Computed values

An O atom (bonded to 2 In and 1 Ga; to 4 In without the defect; 2.20 Å from the defect) at interstitial H (charge -1; as a hydroxyl; nearest metals In at 2.5 Å, Ga at 2.7 Å, In at 2.8 Å, In at 2.8 Å and Ga at 2.9 Å) in indium gallium oxide (amorphous, 2 In per 1 Ga) was studied in HSE06 on r²SCAN geometries (remark: such values missed their lab check; a learned potential made the glass; it may ionize in a larger cell; metals trap two of the electrons, and in HSE06 such forms are almost never as stable as charge +1; includes a lasting rearrangement of the glass), where its NQCC C_Q for ¹⁷O equals 3.81 MHz. Within HSE06 on r²SCAN geometries, an O atom (bonded to 4 Ga; 2.43 Å from the defect) at an O vacancy (charge +2; the missing O was bonded to 1 In and 2 Ga; nearest metals Ga at 2.2 Å, Ga at 2.4 Å, Ga at 2.8 Å, Ga at 2.8 Å and In at 2.9 Å) in amorphous In-Ga oxide (In:Ga = 1:5) (remark: such values missed their lab check; a learned potential made the glass) is found to have a NQCC C_Q for ¹⁷O of 3.57 MHz. An O atom (bonded to 4 In at 2.14 to 2.38 Å) in amorphous 5:1:3 indium-gallium-zinc oxide (quenched structure 5, no defects) was studied in LAK on r²SCAN geometries (remark: such values missed their lab check; a learned potential made the glass), where its NQCC C_Q for ¹⁷O equals 1.15 MHz. Within LAK on r²SCAN geometries, an O atom (bonded to 3 In; 3.54 Å from the defect) at interstitial H (charge +1; as a hydroxyl; nearest metals In at 2.6 Å, In at 2.6 Å, In at 2.9 Å, In at 3.4 Å and In at 3.5 Å) in indium zinc oxide (amorphous, 2 In per 1 Zn) (remark: such values missed their lab check; a learned potential made the glass) is found to have a NQCC C_Q for ¹⁷O of -2.79 MHz.